Formula; Space group; Functional; Effective mass of holes in the a direction [m_0]; m*h,∥c [m_0]; mh* along b [m_0]
Dy₂BaTe₄; Pnma; r²SCAN+rVV10; 0.24; 0.91; 1.6